DFT results

We ran r²SCAN-D4/SMD//B3LYP-D4 with no outer waters on the aqueous equilibrium [Ru(H2O)6]³⁺ + C4H5NO4²⁻ ⇌ [Ru(C4H5NO4)(H2O)3]⁺ + 3 H2O (ligand, in any protonation state: iminodiacetate) (remark: the same calculation in ωB97M-V/SMD missed its lab check; the method's mean absolute error on like measurements is 8.8 log units) and found that its binding constant expressed as log10 K at 25 °C is 45.5.
When W at an interstitial site in CuAu-I AlGaAs2 (ordered alloy) is calculated with r²SCAN with HSE06 band edges (remark: a lower state may be missing; spin-orbit coupling matters here, and is left out; less sure for a partly filled d or f shell; a charge may not be stable; an unsure finite-size correction), the (+3/+2) defect level above the top of the valence band is 0.01 eV and the (+3/+2) defect level below the bottom of the conduction band is 1.84 eV.
We ran ωB97M-V//ωB97X-D3(BJ) on the gas-phase reaction NbBr4⁻ → NbBr3⁻ + Br (remark: not checked against measurements) and found that its ΔE_diss(0 K) is 3.85 eV.
When the gas-phase dissociation NiCl(NH2)⁺ → NiCl + NH2⁺ is calculated with ωB97M-V//ωB97X-D3(BJ) (remark: not checked against measurements; a ground state's spin is unsure; spin-contaminated; an electronic state is unsure), the ΔE_diss(0 K) is 4.65 eV.
When a free-standing 4.95 nm thick (111) film of copper (space group No. 225) (24 monolayers, 300 K, transport along [10-1]) is calculated with RPBE on rescaled r²SCAN geometries (remark: not checked against measurements), the ballistic conductance per unit width G/W is 72.3 G₀/nm, the ballistic conductance normalised to cross-sectional area is 1.10 ×10¹⁵ S/m², the ratio of ballistic conductance per cross-sectional area to that of the bulk is 0.984 and the conductivity relative to bulk at the same constant relaxation time is 0.933.
When an isolated pair of neutral P and Mo atoms (lowest electronic state found, relative to the separate atoms) is calculated with scalar-relativistic r²SCAN (remark: not checked against measurements), the pair potential V(r) at r = 0.2 Å is 11393.9 eV, the pair potential V(r) at r = 0.25 Å is 6975.2 eV, the pair potential V(r) at r = 0.3 Å is 4566.7 eV, the pair potential V(r) at r = 0.35 Å is 3170.3 eV, the pair potential V(r) at r = 0.4 Å is 2278.7 eV and the pair potential V(r) at r = 0.45 Å is 1632.0 eV.
We ran r²SCAN-D4/SMD//B3LYP-D4 on the reaction H2O2 + SiH(OH)3 → H2O + Si(OH)4 in aqueous solution (un-ionized molecules at 1 M in pure water, without explicit solvation) (remark: checked against only a few measurements) and found that its Δ_rG(25 °C) is -444.7 kJ mol⁻¹.
We ran RPBE//rev-vdW-DF2 on SiClI2 adsorbed on Si-terminated hexagonal MoSi2(10-11) (remark: the same calculation in rev-vdW-DF2 missed its lab check; the surface itself rearranges; some starts fell apart, so it may be short-lived) and found that its formation energy with HCl(g), SiH4(g), HI(g) and H2(g) as reference species is -1.88 eV.
We ran ωB97M-V//ωB97X-D3(BJ) on the gas-phase dissociative electron attachment e⁻ + RhCp(CO)(NMe3) → Rh(CO)(NMe3) + Cp⁻ (remark: not checked against measurements) and found that its thermochemical threshold at 0 K is 1.19 eV.
We ran transition-state theory on HSE06-D3(BJ)//r²SCAN+rVV10 on the reaction O-H* + InMe3 → O-InMe2* + CH4 (InMe3 = trimethylindium) at a full inhibitor layer of (dimethylamino)trimethylsilane (bound by SiMe3(NMe2) + H* → SiC3H9* + C2H7N; 2.8 per nm²) on a-SiO2 with a surface OH coverage of 4.1 per nm² (in-plane cell area 1.45 nm², pressure of the gas 10 Pa) (remark: not checked against measurements; one patch of a glass that a learned potential made; the slab has a lower form; with estimated vibrations) and found that its Arrhenius activation energy at 250 °C, relative to the adsorbed state is 1.34 eV, its log10 k_fwd (k_fwd in s⁻¹, adsorbed reactant) at 250 °C is -3.4, its log10 k_r (reverse reaction, k_r in s⁻¹) at 250 °C is -4.5 and its log10 of the reaction probability per surface collision at 250 °C is -15.0.
We ran DD-r²SCAN on a N atom occupying an O lattice site in monoclinic hafnium oxide (3-fold Hf-coordinated O site, mean distance 2.08 Å, total magnetic moment 1 μB for q = 0 and 0 μB for q = -1, metastable configuration for q = -1) (remark: one charge is never the lowest (negative U)) and found that its generalized coordinate change ΔQ, charge states 0/-1 is 2.86 amu^½ Å and its largest single-atom relaxation between charge states 0 and -1 is 0.13 Å.
When the reaction Ru(chd)(CO)3 → Ru(chd)(CO)2* + CO* (Ru(chd)(CO)3 = tricarbonyl(1,3-cyclohexadiene)ruthenium) at a full inhibitor layer of butanethiol (bound by BuSH → C4H9S* + ½ H2; 5.6 per nm²), less one molecule per cell, on clean (100) surface of TiN (in-plane cell area 1.78 nm², pressure of the gas 10 Pa) is calculated with transition-state theory on r²SCAN+rVV10 (remark: not checked against measurements; an upper limit; from a constrained structure, not a true saddle; the final products' energy is unknown; the inhibitors move aside, over an unknown barrier; the reference layer relaxed to a lower form; the true top may be higher; with estimated vibrations), the log10(net TOF / s⁻¹) at 150 °C, without competing reactions is -25.3, the log10(net TOF / s⁻¹) at 250 °C, without competing reactions is -21.0 and the log10(net TOF / s⁻¹) at 350 °C, without competing reactions is -18.1.